With r²SCAN, we obtain for In on P's site near the interface of Al2O3 on In-terminated InP(001) (1.1 Å into the InP from interface 2, the lower cation-terminated (001) face of InP against Al2O3, at a site bonded to 4 In) (remark: one site in one model; includes a wider rearrangement of the stack; the same calculation in HSE06 missed its lab check) a defect transition level (+4/+2) above EV of InP of 0.06 eV and a defect transition level (+2/0) above EV of InP of 0.64 eV.